crystal  system  functional  enthalpy of solution of As substituting for Cr [eV]  heat of solution of arsenic on the chromium sublattice at the solubility limit [eV]  As_Cr defect relaxation volume ΔV_rel [Å^3]
C15 TiCr2  dilute As impurity  r2SCAN  -1.47  1.48  2.2